First-principles data

The Pt_i defect in wurtzite BeO (μi = μi(pure element) for every species) was studied in HSE06 hybrid DFT (remark: a lower state may be missing; a hybrid suits this metal reservoir poorly; not checked against measurements), where its defect formation energy at the valence band maximum (q = 0) equals 11.42 eV, its defect formation energy at the valence band maximum (q = -2) equals 25.01 eV and its defect formation energy at the valence band maximum (q = -4) equals 42.23 eV.
The H_i-F_O associate in ordered Hf0.5Zr0.5O2 [Pc] (O position, neighbour shell 1 Hf + 2 Zr averaging 2.11 Å, spin moment 0 μB at q = 0, 1 μB at q = -1) was studied in HISS (remark: one charge is never the lowest (negative U)), where its offset ΔQ of the potential energy curve minima for charge states 0 and -1 equals 2.88 amu^½ Å and its max. atomic displacement, 0/-1 equals 0.25 angstrom.
The Sb_C defect in cubic diamond (C) (0 charge state, S = 1/2, near-C3v symmetry) was studied in DD-PBE0 on HSE06 geometries (remark: the cell is far too small for this state), where its net spin magnetization summed over all C sites equals 0.95 electrons and its net spin magnetization summed over all Sb sites equals 0.05 electrons.
Within PBE0-D3(BJ)/SMD//B3LYP-D4, aqueous Ge-Sn scission with F⁻ as the etching species (GeH2(OH)-SnH3 cluster for GeSn) (3 more waters included explicitly, 1 mol dm⁻³ etchant, proceeds directly with no adduct) (remark: this method missed its lab check) is found to have a log₁₀(k_TST/s⁻¹) per bond (25 °C, [etchant] = 1 M) of -8.8.
the reaction NiCp2* → Ni(cyclo[CCHCHCHCH])(Cp)* + H* on Ni/Si-terminated NiSi(111) precovered with 2.6 N(CH3)2 per nm² (1.54 nm² surface supercell) was studied in r2SCAN+rVV10//rev-vdW-DF2 (remark: the same calculation in rev-vdW-DF2 missed its lab check on clean surfaces' barriers; any barrier to entering the layer is left out), where its saddle-point energy with respect to the gaseous reactant equals -0.37 eV.
Cr at a Σ = 5 (001) twist boundary in bcc Mo (A = 0.99 nm² per solute) was studied in DFT (PBEsol) (remark: only its sign in r2SCAN was checked against measurements), where its Rice-Wang strengthening energy per solute atom (positive = strengthening, negative = embrittling), solute in its most stable site on either fracture surface equals 0.75 eV.
In diffusion along the Σ11 [1-10] symmetric tilt boundary with a (113) boundary plane in fcc Cu was studied in RPBE (remark: the same calculation in r2SCAN missed its lab check), where its diffusion barrier of the In_CuV_Cu pair along [1-10] equals 0.75 eV and its diffusion barrier of the In_CuV_Cu pair along [33-2] equals 1.07 eV.
Within HSE06 on r2SCAN+rVV10 geometries, an SnS-type monolayer of SnGeSSe (Ge and Se above, Sn and S below) (uniform polarization reversal at fixed lattice) (remark: not checked against measurements; not at this method's own saddle) is found to have a transition barrier between opposite polarization states of 237.52 meV per 4-atom cell.